Computed values

Formula & Symmetry & Case & Functional & Result \\
\hline
Ga2Ge2O7 & C2/m & - & DFT (r2SCAN) & DOS effective mass m$_d$* of the conduction band 0.29 m_e; conduction band effective density of states N$_c$ at 300 K 3.8e+18 cm^-3; energy separation to the next conduction band 3.89 eV; hole effective mass m$_h$* 2.5 m_e; m$_{dh}$* 4.4 m_e; VB effective density of states at 300 K 2.3e+20 cm^-3 \\
trigonal PbInSbBr$_6$ & P-31c, No. 163 & - & r2SCAN+rVV10 & minimum antimony–bromine bond distance d$_{min}$ 2.82 Å; minimum lead–bromine bond distance d$_{min}$ 3.03 Å; minimum indium–bromine bond distance d$_{min}$ 3.20 Å \\
cubic zirconium vanadium fluoride ZrVF$_6$ & Fm-3m, No. 225 & - & r2SCAN+U & ⟨V$_{Bader}$⟩(Zr) 9.9 Å3; ⟨V$_{Bader}$⟩(V) 10.4 Å3; ⟨V$_{Bader}$⟩(F) 16.6 Å3 \\
cubic intermetallic TaNbVRu & F-43m, No. 216 & 99Ru Mössbauer effect & DFT (r2SCAN) & δ(Ru) relative to metallic Ru 0.16 mm/s; electric quadrupole interaction parameter eQV_zz for ruthenium 0.00 mm/s \\